Calculated properties

With PBE, we obtain for a (010) film of Ni2GeSi (about 12 Å thick (on the ordered crystal's own axes), with Ta for the outermost Ge) a work function of 4.4 eV.
As measured, ZrN (Fm-3m) has a work function of 3.9 eV. With PBE, we obtain for the (10-10) surface of ZrN [P63/mmc] (11.0 Å film) a work function of 3.4 eV.
With PBE, we obtain for the (010) surface of TiRuO4 [Cmmm] (13.3 Å film) a work function of 5.9 eV.
With PBEsol, we obtain for WMoN₂ (100) [Pnnm, no. 58] (9.8 Å thick layer) a work function of 4.4 eV.
In the lab, CuO (C2/c) shows a work function of 5.34 eV (photoelectric threshold of semiconductor, surface possibly not fully clean). Calculations on the (101) surface of CuO [P42/mmc] (10.2 Å film) with RPBE yield a work function of 4.8 eV.
Calculations on Hf₂CN (101̄0) [P3̄m1, no. 164] (11.0 Å thick layer) with PBE yield a work function of 3.4 eV.
Calculations on the (110) surface of Ti2TaWN2 [P4mm] (4.3 Å film) with PBEsol yield a work function of 3.9 eV.
Calculations on the (110) surface of FeSb2 [Pnnm] (8.6 Å film) with PBE (remark: doubtful) yield a work function of 4.3 eV.